| formula | symmetry | functional | result |
|---|---|---|---|
| Tl2Pu2TiS6 (thallium plutonium titanium sulfide) | C2/m | r2SCAN+rVV10 shifted to the HSE06 gap | refractive index at 589 nm for light polarized almost perpendicular to the bc plane 2.82; index of refraction at 589 nm for light polarized 7° from the c-axis 2.97; refractive index n along [010] at λ = 589 nm 3.52 |
| Li2SeCl6 | R-3 | r2SCAN+rVV10 shifted to the HSE06 gap | RI at 589 nm (polarization ⊥ c) 2.36; RI at 589 nm (along c) 2.30 |
| Na7Y2(P3O10)(P2O7)2 | P2/c | r2SCAN shifted to the HSE06 gap | 589 nm refractive index along an indicatrix axis inclined at 14° to a 1.56; refractive index n along [010] at λ = 589 nm 1.57; index of refraction at 589 nm for light polarized 22° from the c-axis 1.58 |
| Ba3Ta2O8 (barium tantalum oxide) | R-3m | r2SCAN shifted to the HSE06 gap | RI at 589 nm (polarization ⊥ c) 1.90; RI at 589 nm (along c) 1.92 |